DFT results

With r2SCAN+rVV10, we obtain for a surface Ge atom (bonded to Si and 2 Ge, and to Si of the adsorbate; 0.4 Å below the adsorbate-free surface's top heavy atom) beside intact adsorbed Si2Cl6 on buckled-dimer Si0.5Ge0.5(100)p(2×2) surface without adsorbates (surface concentration Γ = 0.82 nm⁻²) (remark: one random arrangement of the alloy; at best metastable, as a reacted form is lower) an interatomic distance between bonded Ge and Si atoms of 2.45 Å, a smallest bond length d(Ge–Ge) of 2.45 Å, a longest Ge–Ge bond length of 2.46 Å and a substrate–adsorbate bond distance d(Ge–Si) of 2.42 Å.